crystal, symmetry, system, functional, remark, result
CrMn2Ni, Fm-3m, "Co substituting for Ni, 1 in 8", DFT (PBEsol), doubtful, density of electronic states g(E) within roughly 0.4 eV on either side of the Fermi level 1.042 states/eV per atom; electron spin polarization in an energy window around E_F -34.78 %; net spin magnetic moment per cell 33.61 μ_B; maximum local spin moment 2.400 μ_B
Zr2Sn, I4/mcm, -, PET-OMat-S (machine-learned potential), -, stiffness matrix element C44 82.12 GPa; Poisson's ratio ν_H in the Hill approximation 0.239; polycrystalline longitudinal sound velocity 5.225 km s⁻¹; polycrystalline shear wave velocity 3.060 km s⁻¹; θ_D from the mean sound velocity 354.9 K
LiFePb2O6, -, "(010) surface slab, about 8 Å thick (on the ordered crystal's own axes), with Sn for the outermost Pb", DFT-LDA, -, work function 5.45 eV
Cd4Hg2SeSTe4, C222, -, SG4, -, volume 31.6 A^3/atom
In4S3Se3, Cm, "neutral vacant indium site (site 4 of 4), 30-atom cell", DFT (PBEsol), doubtful, theoretical widest band gap in the vicinity of the Fermi level 0.428 eV
Ba2Zn3Ga4Sn, P-4m2, "neutral vacant gallium site (site 1 of 3), 30-atom cell, from the pure elements", optB88-vdW, doubtful: it includes the strain energy of another functional's geometry, formation enthalpy 1.09 eV
SrZnAsF, P4/nmm, -, DFT-LDA, doubtful: it includes the strain energy of another functional's geometry, formation enthalpy -1.98 eV per atom
CuSnSbSe3, P21/m, "neutral vacant antimony site, 24-atom cell, from the pure elements", rev-vdW-DF2, doubtful: it includes the strain energy of another functional's geometry, formation enthalpy 1.12 eV
CaMg4Ag2, P42/mnm, -, r2SCAN meta-GGA, -, a-axis length 8.343 angstrom; unit cell dimension c 4.564 angstrom; ρ_calc 3.691 g/cc; mean nearest-neighbour (NN) spacing 2.876 angstrom; separation of the closest pair of atoms 2.810 angstrom
Cu2HgSnTe4, I-42m, "tungsten dopant on a tin site, 1 in 4", DFT-LDA, "doubtful: the moment doesn't fit the electron count, so bands are partly filled on this k-mesh", net spin magnetic moment per cell 0.521 μ_B; maximum local spin moment 0.337 μ_B
B2 RuAl, -, "indium dopant on a ruthenium site, 1 in 16", PET-MAD-S 1.6 (machine-learned potential), -, ΔE_sub 1.03 eV
Nb7Rh6, R-3m, -, r2SCAN+SOC, -, density of electronic states g(E) within roughly 0.4 eV on either side of the Fermi level 0.855 states/eV per atom
BaZn2Bi2, P-3m1, "(10-11) surface, 3.6 Å film", HSE06 hybrid DFT, -, theoretical bandgap energy 0.62 eV
Pt8Ag, P-31m, -, DFT (PBEsol), -, volume 15.1 A^3/atom
CdZn6Se7, R3m, "neutral vacant selenium site (site 4 of 7), 42-atom cell, from the pure elements", DFT (PBEsol), -, formation enthalpy 3.40 eV
PbO2, Pnnm, "(100) surface, 12.5 Å film", rev-vdW-DF2, -, CBM depth below vacuum 7.61 eV
Pd8In, I4/mmm, -, LAK, doubtful: it includes the strain energy of another functional's geometry, formation enthalpy -0.18 eV per atom
RuCu3Al8, C222, "neutral vacant aluminum site (next to 11 Al and 4 Cu), 36-atom cell", DFT (PBEsol), -, density of electronic states g(E) within roughly 0.4 eV on either side of the Fermi level 0.389 states/eV per atom
KMg3CdP3, Pmm2, -, HSE06 hybrid DFT, -, volume 24.1 A^3/atom
rutile-type IrO2, -, "zinc dopant on an iridium site, 1 in 8", optB88-vdW, doubtful: it includes the strain energy of another functional's geometry, ΔE_sub -0.80 eV
InGaTe2, P-3m1, "2D slab, 1 layer", optB88-vdW, doubtful, ionization potential (IP) 5.52 eV
BaOs4Sb12, Im-3, "neutral Sb vacancy, 34-atom cell", DFT (PBEsol), -, density of electronic states g(E) within roughly 0.4 eV on either side of the Fermi level 0.546 states/eV per atom
Cd3HgZn4S8, Pm, "indium dopant on a cadmium site (site 3 of 3), 1 in 6", DFT (PBEsol), -, ΔE_sub 0.83 eV
LaPdSiGe, Amm2, -, r2SCAN meta-GGA, -, volume 20.4 A^3/atom